Simulation summary

With RPBE on r2SCAN+rVV10 geometries, we obtain for a short-circuited capacitor of (100)-oriented tetragonal HfO2 (space group P42/nmc) with (0001)-oriented ruthenium electrodes (8 cation planes thick, clamped to the polar phase's lattice, pseudocubic indices, fourfold axis in the plane along the polar phase's long axis, hcp Ru strained to fit the film, abrupt single-domain model) (remark: not checked against measurements; the electrode is strained by up to 6.4%; the film's middle turned polar) an absolute value of the out-of-plane field Ez in the film of 2.2 MV/cm.
Calculations on a short-circuited NiSi2(111)/Al0.86B0.14N(0001)/NiSi2(111) capacitor with a wurtzite film and Si-terminated electrodes (8 cation planes thick, ordered alloy with zigzag chains of the rarer cation, fluorite-type NiSi2 strained to fit the film, abrupt single-domain model) with r2SCAN+rVV10 (remark: not checked against measurements; the electrode is strained by up to 5.8%; an electrode reconstructed) yield an electric field across the film thickness (negative when opposing the polarisation) of 4.2 MV/cm.
With PBEsol on r2SCAN+rVV10 geometries, we obtain for a shorted capacitor of polar (Pca21) ZrO2 (001) between Hf(0001) electrodes (8 cation planes thick, hcp Hf strained to fit the film, abrupt single-domain model, polarization counted from cubic fluorite) (remark: not checked against measurements) an electric field across the film thickness (negative when opposing the polarisation) of -0.9 MV/cm.
With PBEsol on r2SCAN+rVV10 geometries, we obtain for a shorted capacitor of tetragonal (P4mm) BaTiO3 (001) between Pt(001) electrodes (17 cation planes thick, ending in BaO, fcc Pt strained to fit the film, abrupt single-domain model, with La in place of all the outermost cations at its top interface, polarized away from the top interface) (remark: not checked against measurements) an electric field across the film thickness (negative when opposing the polarisation) of 0.5 MV/cm.
With TASK on r2SCAN+rVV10 geometries, we obtain for a shorted MIM capacitor with a wurtzite Al0.67Sc0.33N(0001) dielectric and Mo(110) electrodes (8 cation planes thick, ordered alloy with zigzag chains of the rarer cation, bcc Mo strained to fit the film, abrupt single-domain model, with 1/3 N added for each outermost cation at its top interface, polarized toward the top interface) (remark: not checked against measurements) an electric field across the film thickness (negative when opposing the polarisation) of 3.2 MV/cm.
Calculations on (001)-oriented polar orthorhombic Hf0.5Zr0.5O2 (space group Pca2_1) between short-circuited titanium-terminated TiN(111) electrodes (8 cation planes thick, ordered alloy, rock-salt TiN strained to fit the film, single domain, polarization counted from cubic fluorite, with Ga in place of all the outermost cations and 1/2 O removed for each outermost cation at its top interface, polarized away from the top interface) with LDA on r2SCAN+rVV10 geometries (remark: not checked against measurements; an interface reacted; the film became distorted at an interface) yield an electric field across the film thickness (negative when opposing the polarisation) of -9.6 MV/cm.
Calculations on a short-circuited VN(111)/Al0.86B0.14N(0001)/VN(111) capacitor with a wurtzite film and N-terminated electrodes (8 cation planes thick, ordered alloy with zigzag chains of the rarer cation, rock-salt VN strained to fit the film, single domain) with PBEsol on r2SCAN+rVV10 geometries (remark: not checked against measurements; an electrode reconstructed; an interface reacted; sensitive to spin) yield an electric field across the film thickness (negative when opposing the polarisation) of -1.1 MV/cm.